crystal	case	functional	remark	result
α-cristobalite SiO2 (101) with silanol number α_OH = 4.9 nm⁻² (single silanols)	C atom (in C9H23HfN3; bonded to 3 H and N; C-N 1.45 Å; one of 2 alike) of the adsorbed product of the step O-Hf(NEtMe)3* + H → O-Hf(NEtMe)2(NMeCHMe)* + H2 (earlier: Hf(NEtMe)4 binds at O-H and loses NEtMe as HNEtMe), θ = 0.61 nm⁻²	r2SCAN ΔSCF on r2SCAN+rVV10 geometries	not checked against measurements; the product may have lower forms	core-level C 1s binding-energy shift relative to C bonded to 3 H and N in gaseous Hf(NEtMe)4, a mean over 4 such atoms -0.20 eV; initial-state effect on the C 1s CLBE shift, referenced to C bonded to 3 H and N in Hf(NEtMe)4 vapor, mean over 4 such atoms 0.24 eV; final-state (screening) contribution to the C 1s core-level shift relative to C bonded to 3 H and N in gaseous Hf(NEtMe)4, a mean over 4 such atoms -0.44 eV
surface-hydroxylated m-HfO2(001) (7.6 OH_br/nm²)	C atom (in C12H29N3Ta; bonded to 3 H and C; one of 7 alike) of the adsorbed product of the step O-H* + Ta(NtBu)(NEt2)3 → O-Ta(NtBu)(NEt2)2* + HNEt2, θ = 0.95 nm⁻²	PBEsol ΔSCF on r2SCAN+rVV10 geometries	not checked against measurements; the product may have lower forms	core-level C 1s binding-energy shift (relative to C bonded to 3 H and C in gaseous Ta(NtBu)(NEt2)3, C-C 1.53 Å) -0.21 eV
hydroxylated α-Al2O3(0001) (15.3 bridging OH/nm²)	C atom (bonded to 3 H and Al; C-Al 2.03 Å) of intact adsorbed Al2Me6, θ = 0.73 nm⁻²	PBEsol ΔSCF on r2SCAN+rVV10 geometries	not checked against measurements; partly dissociated, with a bond stretched by over 18%	core-level C 1s binding-energy shift (relative to C bonded to 3 H and Al in gaseous Al2Me6) -1.28 eV
surface-hydroxylated m-ZrO2(-111) (4.5 OH_br/nm²)	C atom (in C7H11NZr; bonded to H, 2 C and Zr; one of 5 alike) of the adsorbed product of the step O-H* + O-Zr(C5H5)(NMe2)2* → (O)2Zr(C5H5)(NMe2)* + HNMe2 (earlier: ZrCp(NMe2)3 binds at O-H and loses NMe2 as HNMe2), θ = 0.75 nm⁻²	r2SCAN ΔSCF on r2SCAN+rVV10 geometries	not checked against measurements; the product may have lower forms	C 1s core-level shift (CLS) vs. C bonded to H, 2 C and Zr in gas-phase ZrCp(NMe2)3 -0.82 eV; initial-state part of the C 1s shift (relative to C bonded to H, 2 C and Zr in gaseous ZrCp(NMe2)3) 0.05 eV; final-state (screening) part of the C 1s shift (relative to C bonded to H, 2 C and Zr in gaseous ZrCp(NMe2)3) -0.87 eV
bare Ru(0001)	C atom (bonded to 3 H and C; one of 8 alike) of intact adsorbed Hf(NEt2)4, coverage 0.63 per nm²	RPBE ΔSCF on r2SCAN+rVV10 geometries	not checked against measurements	core-level C 1s binding-energy shift (relative to C bonded to 3 H and C in gaseous Hf(NEt2)4, after adding the adsorbate-free surface's work function) -0.39 eV